Compound  Space group  Case  Theory  Remark  Result
Co₆NiSn₂Si₂  P3m1, trigonal  -  PBEsol+DMFT  -  maximum PM-phase persistent d-shell moment 0.735 Bohr magnetons; largest instantaneous d-shell magnetic moment 1.553 Bohr magnetons; effective mass enhancement 1.743
In2B3N5  I-4m2  at 8 GPa  r²SCAN  -  (V − V_0)/V_0 -3.001 %
VReFe₄  F4̄3m, cubic  -  vdW-DF2  -  magnetic moment 0.8 μ_B/atom
ordered Ta₀.₅Nb₀.₅Pt₄  Cmmm, orthorhombic  -  GGA-PBEsol  doubtful: the average over energy may be far from the value at the Fermi level itself, and can even change the other way  mean density of states in a window of roughly ±0.2 eV centred on E_F 1.181 states/eV per atom
BeSc2SiN4  I-42m  -  HSE  -  calculated electronic band gap 2.9 eV
ZrW2MoSi4  C2/m  -  GGA-PBEsol  -  mean density of states in a window of roughly ±0.2 eV centred on E_F 0.584 states/eV per atom
Na4Cd4P2BiSb  Pm  +2.25% shear strain between [100] and [010]  BEEF-vdW  -  total energy per atom referenced to zero strain 0.712 meV per atom; shear stress component 0.370 GPa
TiCo₆Al₆  Immm, orthorhombic  under biaxial strain of +2% in the (001) plane, other dimensions fixed  GGA-PBEsol  -  mean nearest-neighbor separation 2.474 Å; shortest center-to-vertex distance in the Ti coordination polyhedron 2.677 Å; longest Ti–X distance (X = first-shell neighbor) 3.168 Å
C₁₀H₁₀F₆ClN₂P  C2/m, monoclinic  shear strain of +1.5% between the [100] and [010] directions  PET-OMAD-S+D3(BJ) (machine-learned potential)  -  total energy per atom referenced to zero strain -0.012 meV per atom; shear stress component 0.005 GPa
CaYCo2Ga  Imm2  -  GGA-PBEsol  -  lowest optical phonon frequency at Γ (imaginary shown as negative) 113.0 cm⁻¹
Mg₅PbSSe₅  R3, rhombohedral  lattice parameters set to Mg₅HgSSe₅ values  HSE  -  mean nearest-neighbor separation 2.530 Å; mean distance d_avg of the 4 nearest atoms from the Pb site 2.881 Å
AlMo₅  Cmmm, orthorhombic  under biaxial strain of +1.5% in the (010) plane, other dimensions fixed  HSEsol  -  mean density of states in a window of roughly ±0.2 eV centred on E_F 0.660 states/eV per atom; total energy per atom referenced to zero strain 11.95 meV per atom; mean biaxial stress (tension positive) 8.071 GPa
Pb₄CdTe₅  C2/m, monoclinic  -  HSE  -  cell volume per atom 33 Å^3/atom
Mn5CoSn6  Immm  -  HSE  -  calculated electronic band gap 0.0 eV
Pb₃Ti₂SnO₉  Cm, monoclinic  -3% uniaxial strain parallel to [001]  revTPSS  -  conduction-band effective mass 1.31 mₑ
SrCu₂O₂  I4₁/amd, tetragonal  +0.75% uniaxial strain parallel to [110]  MACE-MPA-0+D3(BJ) (machine-learned potential)  -  cell volume per atom 14 Å^3/atom